Simulation summary

compound & symmetry & case & functional & result \\
\hline
Zr₂AgNi₃In₂ & P4̄m2, #115 & +3% axial strain in the [001] direction & r²SCAN & unit cell dimension a 4.433 Å; c-axis length 6.705 Å; volumetric mass density 8.770 g cm⁻³; average nearest-neighbour interatomic distance 2.739 Å; shortest Ni–neighbor distance in the first coordination shell 2.698 Å; largest Ni–ligand distance in the first coordination shell 3.353 Å \\
In₃As₂Sb & Immm, #71 & +3% biaxial strain parallel to (001) & r²SCAN & unit cell dimension a 4.153 Å; b 6.026 Å; c-axis length 12.23 Å; volumetric mass density 6.681 g cm⁻³; average nearest-neighbour interatomic distance 2.848 Å; shortest As–neighbor distance in the first coordination shell 2.792 Å \\
K₂LiScBr₆ & I4/m, #87 & +0.75% biaxial strain parallel to (001) & HSE06 & unit cell dimension a 7.456 Å; c-axis length 10.93 Å; volumetric mass density 3.331 g cm⁻³; average nearest-neighbour interatomic distance 2.815 Å; shortest Br–neighbor distance in the first coordination shell 2.653 Å; largest Br–ligand distance in the first coordination shell 2.812 Å \\
MgGa₂SiN₄ & I4̄2m, #121 & - & r²SCAN & unit cell dimension a 4.540 Å; c-axis length 8.514 Å; volumetric mass density 4.690 g cm⁻³; average nearest-neighbour interatomic distance 1.842 Å \\